{"compound": "a-InGaZnO₄ obtained at a quenching rate of 3 K ps⁻¹", "system": "12 non-hydroxyl O atoms (those within 4 Å of the defect) at interstitial H (charge +1; as a hydroxyl; nearest metals Zn at 2.3 Å, Zn at 2.4 Å, Zn at 2.5 Å, Ga at 2.6 Å and In at 2.9 Å)", "method": "r²SCAN", "remark": "not checked against measurements; a learned potential made the glass; includes a lasting rearrangement of the glass; without the cell's charged background, about 0.2 eV higher per unit of positive charge", "mean O 1s binding energy shift in the initial-state approximation, relative to the same atoms without the defect [eV]": -0.02}
{"compound": "amorphous Ga-Zn mixed oxide with a molar Ga-to-Zn ratio of 5:1", "system": "102 O atoms, melt-quench model no. 6, without defects", "method": "r²SCAN", "remark": "not checked against measurements; a learned potential made the glass", "average initial-state chemical shift in O 1s binding energy for the 28 atoms coordinated to 2 Ga and 1 Zn, with respect to the mean over all oxygen atoms [eV]": -0.15, "average initial-state chemical shift in O 1s binding energy for the 3 atoms coordinated to 2 Ga and 2 Zn, with respect to the mean over all oxygen atoms [eV]": -0.11, "mean initial-state 1s binding energy of the 60 O atoms bound to 3 Ga minus that of all O atoms [eV]": 0.14, "average initial-state chemical shift in O 1s binding energy for the 3 atoms coordinated to 3 Ga and 1 Zn, with respect to the mean over all oxygen atoms [eV]": -0.01, "average initial-state chemical shift in O 1s binding energy for the 5 atoms coordinated to 1 Ga and 2 Zn, with respect to the mean over all oxygen atoms [eV]": -0.52}
{"compound": "amorphous Ga-Zn mixed oxide with a molar Ga-to-Zn ratio of 2:1", "system": "13 O atoms (those within 4 Å of the defect) at an O vacancy holding one H (charge +1; as H on metal; the missing O was bonded to 2 Ga and 2 Zn; nearest metals Ga at 1.7 Å, Ga at 2.2 Å, Zn at 2.5 Å, Zn at 2.5 Å and Zn at 2.9 Å)", "method": "r²SCAN", "remark": "not checked against measurements; a learned potential made the glass; without the cell's charged background, about 0.2 eV higher per unit of positive charge", "mean O 1s binding energy shift in the initial-state approximation, relative to the same atoms without the defect [eV]": 0.25}
{"compound": "a-In₂O₃", "system": "12 non-hydroxyl O atoms (those within 4 Å of the defect) at interstitial H (charge +1; as a hydroxyl; nearest metals In at 2.6 Å, In at 2.6 Å, In at 2.6 Å, In at 2.7 Å and In at 2.8 Å)", "method": "r²SCAN", "remark": "not checked against measurements; a learned potential made the glass; without the cell's charged background, about 0.2 eV higher per unit of positive charge", "mean O 1s binding energy shift in the initial-state approximation, relative to the same atoms without the defect [eV]": 0.13}
{"compound": "amorphous 2:1:3 indium-gallium-zinc oxide", "system": "90 O atoms, melt-quench model no. 5, without defects", "method": "r²SCAN", "remark": "not checked against measurements; a learned potential made the glass", "mean initial-state 1s binding energy of the 3 O atoms bound to 4 Zn minus that of all O atoms [eV]": -0.16}
{"compound": "amorphous In-Ga-Zn oxide (In:Ga:Zn = 3:1:1)", "system": "98 O atoms, defect-free, quenched sample 6", "method": "r²SCAN", "remark": "not checked against measurements; a learned potential made the glass", "average initial-state chemical shift in O 1s binding energy for the 16 atoms coordinated to 3 In and 1 Zn, with respect to the mean over all oxygen atoms [eV]": 0.00, "mean initial-state 1s binding energy of the 12 O atoms bound to 4 In minus that of all O atoms [eV]": 0.05, "average initial-state chemical shift in O 1s binding energy for the 6 atoms coordinated to 1 In and 2 Ga, with respect to the mean over all oxygen atoms [eV]": 0.06, "average initial-state O 1s binding energy shift of the 7 atoms coordinated by 1 In, 1 Ga and 1 Zn relative to the overall O average [eV]": -0.13}
{"compound": "amorphous In-Ga-Zn oxide (In:Ga:Zn = 3:1:2)", "system": "12 non-hydroxyl O atoms (those within 4 Å of the defect) at interstitial H (charge +1; as a hydroxyl; nearest metals In at 2.5 Å, Ga at 2.5 Å, In at 2.6 Å, In at 2.7 Å and Zn at 2.8 Å)", "method": "r²SCAN", "remark": "not checked against measurements; a learned potential made the glass; without the cell's charged background, about 0.2 eV higher per unit of positive charge", "mean O 1s binding energy shift in the initial-state approximation, relative to the same atoms without the defect [eV]": 0.02}
{"compound": "amorphous In-Zn mixed oxide with a molar In-to-Zn ratio of 1:5", "system": "11 O atoms (those within 4 Å of the defect) at an O vacancy (charge +2; the missing O was bonded to 2 In and 2 Zn; nearest metals In at 2.2 Å, Zn at 2.2 Å, In at 2.4 Å, Zn at 2.5 Å and Zn at 3.2 Å)", "method": "r²SCAN", "remark": "not checked against measurements; a learned potential made the glass; the structure isn't a minimum in HSE06; without the cell's charged background, about 0.2 eV higher per unit of positive charge", "mean O 1s binding energy shift in the initial-state approximation, relative to the same atoms without the defect [eV]": 0.31}
{"compound": "amorphous Ga-Zn oxide (Ga:Zn = 1:2)", "system": "11 non-hydroxyl O atoms (those within 4 Å of the defect) at interstitial H (charge -1; as a hydroxyl; nearest metals Ga at 2.5 Å, Zn at 2.6 Å, Zn at 2.7 Å, Zn at 2.8 Å and Ga at 2.8 Å)", "method": "r²SCAN", "remark": "not checked against measurements; a learned potential made the glass; metals trap two of the electrons, and in HSE06 such forms are almost never as stable as charge +1; without the cell's charged background, about 0.2 eV higher per unit of positive charge", "mean O 1s binding energy shift in the initial-state approximation, relative to the same atoms without the defect [eV]": -0.03}
{"compound": "amorphous In-Zn mixed oxide with a molar In-to-Zn ratio of 2:1", "system": "12 non-hydroxyl O atoms (those within 4 Å of the defect) at interstitial H (charge +1; as a hydroxyl; nearest metals Zn at 2.3 Å, In at 2.6 Å, In at 2.7 Å, In at 2.8 Å and In at 3.0 Å)", "method": "r²SCAN", "remark": "not checked against measurements; a learned potential made the glass; without the cell's charged background, about 0.2 eV higher per unit of positive charge", "mean O 1s binding energy shift in the initial-state approximation, relative to the same atoms without the defect [eV]": 0.16}
{"compound": "amorphous In-Ga-Zn oxide (In:Ga:Zn = 3:2:1)", "system": "13 O atoms (those within 4 Å of the defect) at an O vacancy (charge 0; the missing O was bonded to 3 In; nearest metals In at 1.7 Å, In at 2.0 Å, In at 2.3 Å, Ga at 3.0 Å and Ga at 3.5 Å)", "method": "r²SCAN", "remark": "not checked against measurements; a learned potential made the glass", "mean O 1s binding energy shift in the initial-state approximation, relative to the same atoms without the defect [eV]": 0.08}
{"compound": "amorphous In-Ga mixed oxide with a molar In-to-Ga ratio of 1:1", "system": "12 O atoms (those within 4 Å of the defect) at an O vacancy (charge 0; the missing O was bonded to 3 In and 1 Ga; nearest metals In at 1.7 Å, In at 2.0 Å, In at 2.4 Å, Ga at 2.4 Å and Ga at 3.4 Å)", "method": "r²SCAN", "remark": "not checked against measurements; a learned potential made the glass", "mean O 1s binding energy shift in the initial-state approximation, relative to the same atoms without the defect [eV]": 0.12}
{"compound": "amorphous In-Ga mixed oxide with a molar In-to-Ga ratio of 2:1", "system": "14 O atoms (those within 4 Å of the defect) at an O vacancy holding one H (charge -1; as H on metal; the missing O was bonded to 2 In and 2 Ga; nearest metals In at 1.6 Å, In at 2.0 Å, Ga at 2.2 Å, Ga at 3.0 Å and Ga at 3.3 Å)", "method": "r²SCAN", "remark": "not checked against measurements; a learned potential made the glass; it may ionize in a larger cell; metals trap two of the electrons, and in HSE06 such forms are almost never as stable as charge +1; includes a lasting rearrangement of the glass; without the cell's charged background, about 0.2 eV higher per unit of positive charge", "mean O 1s binding energy shift in the initial-state approximation, relative to the same atoms without the defect [eV]": -0.14}
{"compound": "amorphous In-Ga oxide (In:Ga = 1:2)", "system": "13 O atoms (those within 4 Å of the defect) at an O vacancy (charge +2; the missing O was bonded to 2 In and 2 Ga; nearest metals Ga at 2.3 Å, In at 2.4 Å, Ga at 2.4 Å, In at 2.4 Å and Ga at 3.3 Å)", "method": "r²SCAN", "remark": "not checked against measurements; a learned potential made the glass; without the cell's charged background, about 0.2 eV higher per unit of positive charge", "mean O 1s binding energy shift in the initial-state approximation, relative to the same atoms without the defect [eV]": 0.23}
{"compound": "amorphous 1:3:6 indium-gallium-zinc oxide", "system": "18 O atoms (those within 4 Å of the defect) at an O vacancy with one H 2.9 Å away (charge -1; as H on metal; the missing O was bonded to 1 Ga and 2 Zn; the metals nearest to the vacant site are Ga at 1.5 Å, Zn at 1.7 Å, Zn at 1.8 Å, Zn at 2.7 Å and Ga at 3.3 Å)", "method": "r²SCAN", "remark": "not checked against measurements; a learned potential made the glass; metals trap two of the electrons, and in HSE06 such forms are almost never as stable as charge +1; without the cell's charged background, about 0.2 eV higher per unit of positive charge", "mean O 1s binding energy shift in the initial-state approximation, relative to the same atoms without the defect [eV]": -0.17}
{"compound": "amorphous Ga-Zn mixed oxide with a molar Ga-to-Zn ratio of 1:5", "system": "12 O atoms (those within 4 Å of the defect) at an O vacancy (charge +2; the missing O was bonded to 4 Zn; nearest metals Zn at 2.3 Å, Zn at 2.4 Å, Zn at 2.6 Å, Zn at 3.3 Å and Zn at 3.4 Å)", "method": "r²SCAN", "remark": "not checked against measurements; a learned potential made the glass; without the cell's charged background, about 0.2 eV higher per unit of positive charge", "mean O 1s binding energy shift in the initial-state approximation, relative to the same atoms without the defect [eV]": 0.18}